DFT results

| crystal | case | theory | remark | result |
|---|---|---|---|---|
| gas-phase silyl group transfer between Al(C2H5)3 and Si2H6 producing Al(C2H5)2(SiH3) and SiH3CH2CH3 | - | transition-state theory with Eckart tunneling on ωB97M-V//ωB97X-D3(BJ) | not checked against measurements | log₁₀[k_∞(100 °C)/(cm³ molec⁻¹ s⁻¹)] -32.6; log₁₀[k_∞(200 °C)/(cm³ molec⁻¹ s⁻¹)] -28.9; log₁₀[k_∞(300 °C)/(cm³ molec⁻¹ s⁻¹)] -26.5; log₁₀[k_∞(400 °C)/(cm³ molec⁻¹ s⁻¹)] -24.7 |
| abstraction reaction SiH3N(CH3)2 + CH3 → SiH3N(CH2)(CH3) + CH4 in the gas phase | - | transition-state theory with Eckart tunneling on PBE0-D3(BJ)//ωB97X-D3(BJ) | - | log₁₀[k_∞(100 °C)/(cm³ molec⁻¹ s⁻¹)] -15.3; log₁₀[k_∞(200 °C)/(cm³ molec⁻¹ s⁻¹)] -14.9; log₁₀[k_∞(300 °C)/(cm³ molec⁻¹ s⁻¹)] -14.5; log₁₀[k_∞(400 °C)/(cm³ molec⁻¹ s⁻¹)] -14.2 |
| the gas-phase ligand exchange MoO2Cl2 + Al(CH3)3 → MoO2(CH3)Cl + Al(CH3)2Cl | - | transition-state theory with Eckart tunneling on r2SCAN-D4//ωB97X-D3(BJ) | not checked against measurements; overstated, as the saddle lies below the reactants | log₁₀[k_∞(100 °C)/(cm³ molec⁻¹ s⁻¹)] -9.8; log₁₀[k_∞(200 °C)/(cm³ molec⁻¹ s⁻¹)] -10.8; log₁₀[k_∞(300 °C)/(cm³ molec⁻¹ s⁻¹)] -11.5; log₁₀[k_∞(400 °C)/(cm³ molec⁻¹ s⁻¹)] -11.9 |
| ligand-exchange pathway from SiCl(CH3)3 + SiH2Cl2 to SiCl2(CH3)2 + SiH2ClCH3 in the gas phase | - | transition-state theory with Eckart tunneling on ωB97M-V//ωB97X-D3(BJ) | not checked against measurements | log₁₀[k_∞(100 °C)/(cm³ molec⁻¹ s⁻¹)] -48.0; log₁₀[k_∞(200 °C)/(cm³ molec⁻¹ s⁻¹)] -41.2; log₁₀[k_∞(300 °C)/(cm³ molec⁻¹ s⁻¹)] -36.7; log₁₀[k_∞(400 °C)/(cm³ molec⁻¹ s⁻¹)] -33.5 |
| gas-phase reaction MoOF4 + SiCl(OSiH3)3 → MoOClF3 + SiF(OSiH3)3 | second reactant: a molecular model of a chloride; surface modeled: silica | transition-state theory with Eckart tunneling on r2SCAN-D4//ωB97X-D3(BJ) | not checked against measurements | log₁₀[k_∞(100 °C)/(cm³ molec⁻¹ s⁻¹)] -25.4; log₁₀[k_∞(200 °C)/(cm³ molec⁻¹ s⁻¹)] -23.5; log₁₀[k_∞(300 °C)/(cm³ molec⁻¹ s⁻¹)] -22.2; log₁₀[k_∞(400 °C)/(cm³ molec⁻¹ s⁻¹)] -21.3 |
| gas-phase reaction HfCpCl3 + cyclo[CH2SiH2CH2SiH2] → Hf(CH2SiH2CH2SiH2Cl)CpCl2 | second reactant: a molecular model of a carbosilane ring of two Si; surface modeled: a low-k organosilicate | transition-state theory with Eckart tunneling on PBE0-D3(BJ)//ωB97X-D3(BJ) | not checked against measurements; another of the model's groups binds in the highest saddle, which may lie too low | log₁₀[k_∞(100 °C)/(cm³ molec⁻¹ s⁻¹)] -32.8; log₁₀[k_∞(200 °C)/(cm³ molec⁻¹ s⁻¹)] -29.3; log₁₀[k_∞(300 °C)/(cm³ molec⁻¹ s⁻¹)] -27.0; log₁₀[k_∞(400 °C)/(cm³ molec⁻¹ s⁻¹)] -25.4 |
| ligand-exchange pathway from TiI4 + SiH2Cl2 to TiHI3 + SiHCl2I in the gas phase | - | transition-state theory with Eckart tunneling on r2SCAN-D4//ωB97X-D3(BJ) | not checked against measurements | log₁₀[k_∞(100 °C)/(cm³ molec⁻¹ s⁻¹)] -30.3; log₁₀[k_∞(200 °C)/(cm³ molec⁻¹ s⁻¹)] -27.0; log₁₀[k_∞(300 °C)/(cm³ molec⁻¹ s⁻¹)] -24.8; log₁₀[k_∞(400 °C)/(cm³ molec⁻¹ s⁻¹)] -23.3 |
| gas-phase silyl group transfer between ZrCl4 and SiHCl3 producing Zr(SiCl3)Cl3 and HCl | - | transition-state theory with Eckart tunneling on CCSD(T)//ωB97X-D3(BJ) | not checked against measurements; its basis overbinds saddles with such heavy atoms, so the barrier is probably too low | log₁₀[k_∞(100 °C)/(cm³ molec⁻¹ s⁻¹)] -42.3; log₁₀[k_∞(200 °C)/(cm³ molec⁻¹ s⁻¹)] -36.4; log₁₀[k_∞(300 °C)/(cm³ molec⁻¹ s⁻¹)] -32.5; log₁₀[k_∞(400 °C)/(cm³ molec⁻¹ s⁻¹)] -29.8 |
| the gas-phase abstraction WOF4 + H → WOF3 + HF | - | transition-state theory with Eckart tunneling on PBE0-D3(BJ)//ωB97X-D3(BJ) | not checked against measurements; strong spin-orbit coupling is left out | log₁₀[k_∞(100 °C)/(cm³ molec⁻¹ s⁻¹)] -16.9; log₁₀[k_∞(200 °C)/(cm³ molec⁻¹ s⁻¹)] -15.8; log₁₀[k_∞(300 °C)/(cm³ molec⁻¹ s⁻¹)] -15.0; log₁₀[k_∞(400 °C)/(cm³ molec⁻¹ s⁻¹)] -14.3 |
| gas-phase ligand substitution of TiI4 with SiH3N(CH3)2, giving Ti(N(CH3)2)I3 and releasing SiH3I | - | transition-state theory with Eckart tunneling on ωB97M-V//ωB97X-D3(BJ) | not checked against measurements | log₁₀[k_∞(100 °C)/(cm³ molec⁻¹ s⁻¹)] -23.7; log₁₀[k_∞(200 °C)/(cm³ molec⁻¹ s⁻¹)] -22.0; log₁₀[k_∞(300 °C)/(cm³ molec⁻¹ s⁻¹)] -20.8; log₁₀[k_∞(400 °C)/(cm³ molec⁻¹ s⁻¹)] -20.0 |
| gas-phase formation of SiF3I and HF from SiF4 and HI by protonolysis | - | transition-state theory with Eckart tunneling on CCSD(T)//ωB97X-D3(BJ) | the same calculation in ωB97M-V missed its lab check on rates; its basis overbinds saddles with such heavy atoms, so the barrier is probably too low | log₁₀[k_∞(100 °C)/(cm³ molec⁻¹ s⁻¹)] -39.6; log₁₀[k_∞(200 °C)/(cm³ molec⁻¹ s⁻¹)] -33.8; log₁₀[k_∞(300 °C)/(cm³ molec⁻¹ s⁻¹)] -30.0; log₁₀[k_∞(400 °C)/(cm³ molec⁻¹ s⁻¹)] -27.3 |
| ligand-exchange pathway from B(CH3)3 + Si2H6 to BH(CH3)2 + CH3SiH2SiH3 in the gas phase | - | transition-state theory with Eckart tunneling on r2SCAN-D4//ωB97X-D3(BJ) | not checked against measurements | log₁₀[k_∞(100 °C)/(cm³ molec⁻¹ s⁻¹)] -30.1; log₁₀[k_∞(200 °C)/(cm³ molec⁻¹ s⁻¹)] -26.9; log₁₀[k_∞(300 °C)/(cm³ molec⁻¹ s⁻¹)] -24.7; log₁₀[k_∞(400 °C)/(cm³ molec⁻¹ s⁻¹)] -23.2 |
| the gas-phase oxidative addition Pt(acac)2 + Si2H6 → Pt(SiH3)2(acac)2 | acac: acetylacetonate | transition-state theory with Eckart tunneling on ωB97M-V//ωB97X-D3(BJ) | this method missed its lab check on rates; may be far slower at low pressure | log₁₀[k_∞(100 °C)/(cm³ molec⁻¹ s⁻¹)] -28.9; log₁₀[k_∞(200 °C)/(cm³ molec⁻¹ s⁻¹)] -25.8; log₁₀[k_∞(300 °C)/(cm³ molec⁻¹ s⁻¹)] -23.7; log₁₀[k_∞(400 °C)/(cm³ molec⁻¹ s⁻¹)] -22.3 |
| the gas-phase oxidative addition RuCl2(CO)2 + NH3 → RuH(NH2)Cl2(CO)2 | - | transition-state theory with Eckart tunneling on PW6B95-D3(BJ)//ωB97X-D3(BJ) | the same calculation in ωB97M-V missed its lab check on rates; may be far slower at low pressure; the pair may be trapped as a complex | log₁₀[k_∞(100 °C)/(cm³ molec⁻¹ s⁻¹)] -26.4; log₁₀[k_∞(200 °C)/(cm³ molec⁻¹ s⁻¹)] -23.7; log₁₀[k_∞(300 °C)/(cm³ molec⁻¹ s⁻¹)] -21.9; log₁₀[k_∞(400 °C)/(cm³ molec⁻¹ s⁻¹)] -20.6 |
| addition VOCl3(g) + BH3(g) → VH(BH2O)Cl3(g) | - | transition-state theory with Eckart tunneling on r2SCAN-D4//ωB97X-D3(BJ) | not checked against measurements; one step's saddle wasn't found in DFT; overstated, as the saddle lies below the reactants; may be far slower at low pressure | log₁₀[k_∞(100 °C)/(cm³ molec⁻¹ s⁻¹)] -12.6; log₁₀[k_∞(200 °C)/(cm³ molec⁻¹ s⁻¹)] -12.8; log₁₀[k_∞(300 °C)/(cm³ molec⁻¹ s⁻¹)] -12.8; log₁₀[k_∞(400 °C)/(cm³ molec⁻¹ s⁻¹)] -12.8 |
| the gas-phase silylation MoF5 + SiH4 → Mo(SiH3)F4 + HF | - | transition-state theory with Eckart tunneling on CCSD(T)//ωB97X-D3(BJ) | not checked against measurements; its basis overbinds saddles with such heavy atoms, so the barrier is probably too low | log₁₀[k_∞(100 °C)/(cm³ molec⁻¹ s⁻¹)] -32.7; log₁₀[k_∞(200 °C)/(cm³ molec⁻¹ s⁻¹)] -28.6; log₁₀[k_∞(300 °C)/(cm³ molec⁻¹ s⁻¹)] -25.8; log₁₀[k_∞(400 °C)/(cm³ molec⁻¹ s⁻¹)] -23.9 |
| the gas-phase ligand exchange MoO2F2 + SiH2Cl2 → MoO2ClF + SiH2ClF | - | transition-state theory with Eckart tunneling on CCSD(T)//ωB97X-D3(BJ) | not checked against measurements; its basis overbinds saddles with such heavy atoms, so the barrier is probably too low | log₁₀[k_∞(100 °C)/(cm³ molec⁻¹ s⁻¹)] -20.8; log₁₀[k_∞(200 °C)/(cm³ molec⁻¹ s⁻¹)] -19.5; log₁₀[k_∞(300 °C)/(cm³ molec⁻¹ s⁻¹)] -18.7; log₁₀[k_∞(400 °C)/(cm³ molec⁻¹ s⁻¹)] -18.1 |
| gas-phase reaction MoO2Br2 + Si(CH3)(OSiH3)3 → MoO(OSi(OSiH3)3)(CH3)Br2 | second reactant: a molecular model of a methyl; surface modeled: a low-k organosilicate | transition-state theory with Eckart tunneling on PW6B95-D3(BJ)//ωB97X-D3(BJ) (ωB97X-V for some structures) | not checked against measurements; another of the model's groups binds in the highest saddle, which may lie too low | log₁₀[k_∞(100 °C)/(cm³ molec⁻¹ s⁻¹)] -34.2; log₁₀[k_∞(200 °C)/(cm³ molec⁻¹ s⁻¹)] -30.6; log₁₀[k_∞(300 °C)/(cm³ molec⁻¹ s⁻¹)] -28.2; log₁₀[k_∞(400 °C)/(cm³ molec⁻¹ s⁻¹)] -26.5 |
| the gas-phase ligand exchange MoO2Cl2 + SiH2I2 → MoO2ClI + SiH2ClI | - | transition-state theory with Eckart tunneling on PW6B95-D3(BJ)//ωB97X-D3(BJ) | not checked against measurements | log₁₀[k_∞(100 °C)/(cm³ molec⁻¹ s⁻¹)] -27.3; log₁₀[k_∞(200 °C)/(cm³ molec⁻¹ s⁻¹)] -24.8; log₁₀[k_∞(300 °C)/(cm³ molec⁻¹ s⁻¹)] -23.1; log₁₀[k_∞(400 °C)/(cm³ molec⁻¹ s⁻¹)] -21.9 |
| vapor-phase oxidative addition (OA) step RhCl(PF3) + CH3CH2I → Rh(C2H5)ClI(PF3) | - | transition-state theory with Eckart tunneling on PBE0-D3(BJ)//ωB97X-D3(BJ) | the same calculation in ωB97M-V missed its lab check on rates; needs a change of spin, so may be far slower; overstated, as the saddle lies below the reactants; may be far slower at low pressure; backside and radical paths weren't searched | base-10 logarithm of the bimolecular rate constant in cm³ molecule⁻¹ s⁻¹ for the singlet path at 100 °C in the high-pressure limit -9.8; base-10 logarithm of the bimolecular rate constant in cm³ molecule⁻¹ s⁻¹ for the singlet path at 200 °C in the high-pressure limit -10.7; base-10 logarithm of the bimolecular rate constant in cm³ molecule⁻¹ s⁻¹ for the singlet path at 300 °C in the high-pressure limit -11.5; base-10 logarithm of the bimolecular rate constant in cm³ molecule⁻¹ s⁻¹ for the singlet path at 400 °C in the high-pressure limit -12.1 |
| gas-phase formation of Nb(OOH)Cl4 and HCl from NbCl5 and H2O2 by protonolysis | - | transition-state theory with Eckart tunneling on r2SCAN-D4//ωB97X-D3(BJ) | the same calculation in ωB97M-V missed its lab check on rates | log₁₀[k_∞(100 °C)/(cm³ molec⁻¹ s⁻¹)] -14.4; log₁₀[k_∞(200 °C)/(cm³ molec⁻¹ s⁻¹)] -14.3; log₁₀[k_∞(300 °C)/(cm³ molec⁻¹ s⁻¹)] -14.2; log₁₀[k_∞(400 °C)/(cm³ molec⁻¹ s⁻¹)] -14.0 |
| gas-phase ligand exchange Ni(CH2CHCH2)Cp + SiH3N(CH3)2 → Ni(N(CH3)2)Cp + SiH3CH2CHCH2 | - | transition-state theory with Eckart tunneling on PBE0-D3(BJ)//ωB97X-D3(BJ) | not checked against measurements; needs a change of spin, so may be far slower | log₁₀ k_∞ at 100 °C (triplet PES, k_∞ in cm³ molec⁻¹ s⁻¹) -30.2; log₁₀ k_∞ at 200 °C (triplet PES, k_∞ in cm³ molec⁻¹ s⁻¹) -27.1; log₁₀ k_∞ at 300 °C (triplet PES, k_∞ in cm³ molec⁻¹ s⁻¹) -25.1; log₁₀ k_∞ at 400 °C (triplet PES, k_∞ in cm³ molec⁻¹ s⁻¹) -23.6 |
| the gas-phase oxidative addition Ru(C2H5)Cp(CO) + H2 → RuH2(C2H5)Cp(CO) | - | transition-state theory with Eckart tunneling on ωB97M-V//ωB97X-D3(BJ) | this method missed its lab check on rates; part of the path wasn't followed, so the barrier may be higher; a lower saddle may exist; one step's saddle wasn't found in DFT; may be far slower at low pressure | log₁₀[k_∞(100 °C)/(cm³ molec⁻¹ s⁻¹)] -18.7; log₁₀[k_∞(200 °C)/(cm³ molec⁻¹ s⁻¹)] -16.8; log₁₀[k_∞(300 °C)/(cm³ molec⁻¹ s⁻¹)] -15.6; log₁₀[k_∞(400 °C)/(cm³ molec⁻¹ s⁻¹)] -14.7 |
| the gas-phase abstraction Al(CH3CH(CH3)O)(CH3)2 + CH3 → Al(CH3CH(CH2)O)(CH3)2 + CH4 | - | transition-state theory with Eckart tunneling on PBE0-D3(BJ)//ωB97X-D3(BJ) | - | log₁₀[k_∞(100 °C)/(cm³ molec⁻¹ s⁻¹)] -18.5; log₁₀[k_∞(200 °C)/(cm³ molec⁻¹ s⁻¹)] -17.7; log₁₀[k_∞(300 °C)/(cm³ molec⁻¹ s⁻¹)] -17.0; log₁₀[k_∞(400 °C)/(cm³ molec⁻¹ s⁻¹)] -16.5 |